Simulation summary

Ga1 La4 Se1 Te2 in P2/m, #10 by r2SCAN+rVV10 -> La 5d orbital occupancy per atom 2.1, EF-referenced center of mass of the occupied La 5d partial DOS -2.53 eV, La 4f orbital occupancy per atom 0.1, EF-referenced center of mass of the occupied La 4f partial DOS -2.05 eV, Ga 4s orbital occupancy per atom 1.2, EF-referenced center of mass of the occupied Ga 4s partial DOS -5.55 eV
Ca2 Pt1 Zn5 in Cmcm, #63 by r²SCAN -> Pt 5d orbital occupancy per atom 9.5, EF-referenced center of mass of the occupied Pt 5d partial DOS -2.90 eV, Zn 3d orbital occupancy per atom 10, EF-referenced center of mass of the occupied Zn 3d partial DOS -7.49 eV
C10H10AuN2O2S8 in P21/c, #14 by r2SCAN+rVV10 -> N 2p orbital occupancy per atom 3.0, EF-referenced center of mass of the occupied N 2p partial DOS -7.19 eV, H 1s orbital occupancy per atom 0.6, EF-referenced center of mass of the occupied H 1s partial DOS -6.16 eV, Au 5d orbital occupancy per atom 9.1, EF-referenced center of mass of the occupied Au 5d partial DOS -5.49 eV
Ge2 O12 S1 Ta2 in Cc, #9 by r²SCAN -> Ge 4s orbital occupancy per atom 0.5, VBM-referenced center of mass of the occupied Ge 4s partial DOS -7.34 eV, Ge 4p orbital occupancy per atom 0.9, VBM-referenced center of mass of the occupied Ge 4p partial DOS -4.05 eV, Ta 5d orbital occupancy per atom 2.4, VBM-referenced center of mass of the occupied Ta 5d partial DOS -3.79 eV
Ba1 Ge1 O1 Sr2 in P4/mmm, #123 by r2SCAN+rVV10 -> O 2p orbital occupancy per atom 5.4, EF-referenced center of mass of the occupied O 2p partial DOS -4.57 eV
Ru1 Si2 Ta1 Y2 in P-4m2, #115 by r²SCAN -> Si 3p orbital occupancy per atom 3.0, EF-referenced center of mass of the occupied Si 3p partial DOS -3.01 eV
NH4NaNi3(P2O7)2·2H2O in C2/c by r2SCAN+U -> Ni 3d orbital occupancy per atom 8.2, VBM-referenced center of mass of the occupied Ni 3d partial DOS -2.13 eV, P 3p orbital occupancy per atom 1.1, VBM-referenced center of mass of the occupied P 3p partial DOS -5.51 eV, O 2p orbital occupancy per atom 5.1, VBM-referenced center of mass of the occupied O 2p partial DOS -3.32 eV
C22H28Br2N4O2PtS2 in P-1, #2 by r2SCAN+rVV10 -> Br 4p orbital occupancy per atom 5.4, VBM-referenced center of mass of the occupied Br 4p partial DOS -1.89 eV
Ag2 Cu1 F6 Rh1 in P21/c, #14 by r²SCAN -> Ag 4d orbital occupancy per atom 10, VBM-referenced center of mass of the occupied Ag 4d partial DOS -2.57 eV, Cu 3d orbital occupancy per atom 9.6, VBM-referenced center of mass of the occupied Cu 3d partial DOS -0.65 eV, Rh 4d orbital occupancy per atom 7.3, VBM-referenced center of mass of the occupied Rh 4d partial DOS -2.65 eV
Cr8 Cu3 In1 S16 in R3m, #160 by r²SCAN -> Cu 3d orbital occupancy per atom 9.6, EF-referenced center of mass of the occupied Cu 3d partial DOS -2.08 eV, In 5s orbital occupancy per atom 0.9, EF-referenced center of mass of the occupied In 5s partial DOS -7.58 eV, In 5p orbital occupancy per atom 1.5, Cr 3d orbital occupancy per atom 4.7
Cu3 Mn1 Ni12 in P4/mmm, #123 by r²SCAN -> Mn 3d orbital occupancy per atom 5.7, EF-referenced center of mass of the occupied Mn 3d partial DOS -2.62 eV, Ni 3d orbital occupancy per atom 8.8, EF-referenced center of mass of the occupied Ni 3d partial DOS -2.01 eV, Cu 3d orbital occupancy per atom 9.7, EF-referenced center of mass of the occupied Cu 3d partial DOS -3.09 eV
Mg1 O6 Pb2 U1 in P21/c, #14 by r²SCAN -> U 5f orbital occupancy per atom 2.5, VBM-referenced center of mass of the occupied U 5f partial DOS -2.39 eV, O 2p orbital occupancy per atom 4.8, VBM-referenced center of mass of the occupied O 2p partial DOS -2.58 eV
MoFeSi in F-43m by r²SCAN -> Mo 4d orbital occupancy per atom 5.2, EF-referenced center of mass of the occupied Mo 4d partial DOS -2.58 eV, Fe 3d orbital occupancy per atom 7.0, EF-referenced center of mass of the occupied Fe 3d partial DOS -1.82 eV, Si 3p orbital occupancy per atom 3.0, EF-referenced center of mass of the occupied Si 3p partial DOS -3.28 eV
Mo1 Ni1 Np1 O6 in P-31c, #163 by r2SCAN+U -> Mo 4d orbital occupancy per atom 3.6, VBM-referenced center of mass of the occupied Mo 4d partial DOS -3.76 eV, O 2p orbital occupancy per atom 4.7, VBM-referenced center of mass of the occupied O 2p partial DOS -3.74 eV
Al1 Rh1 Y4 in F-43m, #216 by r²SCAN -> Y 4d orbital occupancy per atom 2.0, EF-referenced center of mass of the occupied Y 4d partial DOS -1.59 eV, Rh 4d orbital occupancy per atom 8.4, EF-referenced center of mass of the occupied Rh 4d partial DOS -2.71 eV, Al 3p orbital occupancy per atom 2.4, EF-referenced center of mass of the occupied Al 3p partial DOS -2.13 eV
Ag1 Ni2 Te3 in P-3m1, #164 by r²SCAN -> Te 5p orbital occupancy per atom 4.3, EF-referenced center of mass of the occupied Te 5p partial DOS -3.29 eV
Bi1 S4 Sc8 in I4/m, #87 by r²SCAN -> Bi 6s orbital occupancy per atom 1.7, EF-referenced center of mass of the occupied Bi 6s partial DOS -11.49 eV, Bi 6p orbital occupancy per atom 3.9, EF-referenced center of mass of the occupied Bi 6p partial DOS -3.17 eV, Sc 3d orbital occupancy per atom 2.0, EF-referenced center of mass of the occupied Sc 3d partial DOS -2.09 eV
In1 La1 Rh2 in P63/mmc, #194 by r²SCAN -> La 5d orbital occupancy per atom 2.0, EF-referenced center of mass of the occupied La 5d partial DOS -2.42 eV, La 4f orbital occupancy per atom 0.2, EF-referenced center of mass of the occupied La 4f partial DOS -1.63 eV, Rh 4d orbital occupancy per atom 8.5, EF-referenced center of mass of the occupied Rh 4d partial DOS -1.93 eV
La2 Nd1 Rb3 S6 in C2/m, #12 by r2SCAN+rVV10 -> Rb 4p orbital occupancy per atom 6.0, VBM-referenced center of mass of the occupied Rb 4p partial DOS -9.78 eV, La 5d orbital occupancy per atom 1.7, La 4f orbital occupancy per atom 0.2, VBM-referenced center of mass of the occupied La 4f partial DOS -0.57 eV, Nd 5d orbital occupancy per atom 1.8
Ga1 Rh1 Ta1 in P-6m2, #187 by r²SCAN -> Ta 5d orbital occupancy per atom 3.9, EF-referenced center of mass of the occupied Ta 5d partial DOS -2.55 eV, Rh 4d orbital occupancy per atom 8.2, EF-referenced center of mass of the occupied Rh 4d partial DOS -3.04 eV, Ga 4s orbital occupancy per atom 1.1, EF-referenced center of mass of the occupied Ga 4s partial DOS -7.26 eV
C15H14BrN3O4 in P21, #4 by r2SCAN+rVV10 -> N 2p orbital occupancy per atom 2.7, VBM-referenced center of mass of the occupied N 2p partial DOS -6.75 eV, Br 4p orbital occupancy per atom 5.7, VBM-referenced center of mass of the occupied Br 4p partial DOS -0.14 eV
Ba3Sn8Bi in P3m1 by r²SCAN -> Ba 5p orbital occupancy per atom 6.0, EF-referenced center of mass of the occupied Ba 5p partial DOS -14.41 eV, Sn 5s orbital occupancy per atom 1.6, EF-referenced center of mass of the occupied Sn 5s partial DOS -7.00 eV, Sn 5p orbital occupancy per atom 2.8, EF-referenced center of mass of the occupied Sn 5p partial DOS -2.83 eV
Ba3 In4 Sn7 in C2/m, #12 by r²SCAN -> Sn 5s orbital occupancy per atom 1.6, EF-referenced center of mass of the occupied Sn 5s partial DOS -7.01 eV, Sn 5p orbital occupancy per atom 2.7, EF-referenced center of mass of the occupied Sn 5p partial DOS -2.77 eV
AsCl5 in Pmmn by r2SCAN+rVV10 -> As 4s orbital occupancy per atom 1.3, VBM-referenced center of mass of the occupied As 4s partial DOS -12.81 eV, As 4p orbital occupancy per atom 2.4, Cl 3p orbital occupancy per atom 5.3, VBM-referenced center of mass of the occupied Cl 3p partial DOS -1.79 eV